First-principles data

compound & functional & remark & result \\
\hline
fcc Cu(110)/monoclinic Cu2GeS3(010) interface & r²SCAN+rVV10 with HSE06 band edges & this method failed a lab check: a barrier's change between two metals on one substrate & Ec − EF at the interface 0.522 eV; EF − Ev at the interface 0.708 eV \\
tetragonal NbO2(100)/c-BN(110) & r²SCAN+rVV10 with HSE06 band edges & - & VBO (NbO2 − BN) 1.15 eV; CBO (NbO2 − BN) -3.13 eV \\